When MgY3Ir2RhZn2 (Amm2) is calculated with r2SCAN meta-GGA, the volume per atom is 19 Å3/atom.